With HSE06, we obtain for an O vacancy with added 2 H near the interface of SiO2 on the polar faces of 4H-SiC (3.1 Å into the amorphous SiO2 from interface 1, the Si face, (0001), of 4H-SiC against SiO2) (remark: one site in one model; the passivant doesn't stay bonded at the defect) a total spin magnetization in charge state +4 of 0.00 Bohr magnetons.